DFT results

r2SCAN meta-GGA gives ZnTeO3 [P2_1/c] a net magnetization of 0.00 μB per atom.